Simulation summary

1. P21/c monoclinic phase of ZrO2 with Ba dopants on 6.25% of cation sites and Nb co-dopants on 12.5%, stress-free, Zr26Nb4Ba2O64 SQS supercell, one configuration: DFT (LDA) (remark: not checked against measurements) ΔE relative to the polar Pca2_1 phase -43.5 meV per formula unit